Simulation summary

[PBEsol] Si_Co substitution at the CSL Σ5 (310)[001] symmetric tilt boundary in CaF2-structured CoSi2, 0.89 nm² per antisite atom (remark: not checked against measurements; the fracture surfaces are metastable): Rice-Wang change in the work of separation per antisite atom (negative if embrittling) (antisite atom at its most stable site on either fracture surface) = -1.01 eV
[RPBE] Si substituting for Mo at the coincidence interface of tetragonal MoSi2(110) with Ru(0001), antisite coverage of one per 1.24 nm², surface unit cells matched 7:19, relative rotation 4.2°, 1.6% and 1.3% strain on Ru (remark: the same calculation in r2SCAN missed its lab check; an idealized interface, with no sites tried inside the Ru; a lower structure may exist; a lower, rearranged form isn't counted; the conductor would break within itself first): Rice-Wang change in the work of separation per antisite atom (negative if embrittling) (antisite atom on the MoSi2 fracture surface) = -0.81 eV
[RPBE] Ni_Si substitutional defect at the (101) twin boundary in MnP-type NiSi, 1.01 nm² per antisite atom (remark: not checked against measurements; the fracture surfaces are metastable): Rice-Wang change in the work of separation per antisite atom (negative if embrittling) (antisite atom at its most stable site on either fracture surface) = -0.51 eV
[PBEsol] Al substituting for Rh at the Σ3 (111)[1-10] symmetric tilt grain boundary in RhAl with the CsCl structure, 0.61 nm² per antisite atom (remark: not checked against measurements; the fracture surfaces are metastable): Rice-Wang change in the work of separation per antisite atom (negative if embrittling) (antisite atom at its most stable site on either fracture surface) = -0.82 eV